a photodiode's simulation (drift-diffusion, with HSE06's gap and AMSET on r2SCAN's bands) run on MgTe (F-43m), wavelength: 266, thickness: 2000, diameter: 80, bias: 5, gap: HSE06, bands: semilocal finished: quantum efficiency at 266 nm = 100 %